Sr2ZnSbP (P-6m2) | r2SCAN | mean atomic volume: 28.6 Å³ per atom